First-principles data

Compound & Space group & Case & Theory & Remark & Result \\
\hline
In5NAs3Sb & R3m & - & DFT-PBEsol & - & mean density of states in a window of roughly ±0.4 eV centred on EF 0.106 states/eV per atom \\
Ti2Mn2Ir2GaSi & P-4m2 & Al_Si, 1 out of 4 & DFT-PBEsol & - & mean density of states in a window of roughly ±0.4 eV centred on EF 0.762 states/eV per atom; DOS spin polarization near EF -49.15 %; net spin magnetisation per cell 4.239 μ_B; max. atomic spin moment ms 0.638 μ_B \\
Rh5PtAl6 & C2/m & Zn_Al (next to 6 Al, 1 Pt and 7 Rh), 1 out of 18 & MACE-MPA-0 (machine-learned potential) & - & energy of substitution 0.81 eV \\
Zr2NiZn3 & P63/mmc & (10-10)-oriented surface, thickness t = 4.4 Å & DFT-PBEsol & - & work function Φ 3.62 eV \\
Nb2W6Mo3 & C2/m & - & PET-MAD-S 1.6 (machine-learned potential) & - & formation enthalpy -0.02 eV/atom \\
CdHg2Se3 & Cmc21 & - & DFT-PBEsol & - & isotropic shear modulus μ (Hill approximation) 14.00 GPa; VRH Young's modulus 38.50 GPa; Γ-point frequency of the computational cell's topmost phonon branch 187.8 1/cm; ΔH_mix relative to CdSe (P63mc) and HgSe (P63mc) 3.732 meV per atom; Poisson's ratio (Voigt–Reuss–Hill average) 0.375; polycrystalline longitudinal sound velocity 3.113 km s⁻¹ \\
Li3Ba2TaN4 & C2/c & (001)-oriented surface, thickness t = 4.8 Å & DFT-PBEsol & - & electron affinity 1.18 eV \\
hashemite (BaCrO4) & - & (100)-oriented surface, thickness t = 4.5 Å & rMS-RPBEl & doubtful: it includes the strain energy of another functional's geometry & surface energy per unit area 0.19 J m-2 \\